DFT results

crystal	case	method	remark	segregation energy at the most stable site, relative to a substitutional site in bulk Mo (negative = favorable segregation) [eV]
P segregated at the Σ5 (210)[001] symmetric tilt grain boundary in bcc Mo	one segregated atom for every 0.89 nm² of boundary	r2SCAN	this method missed its lab check	-2.47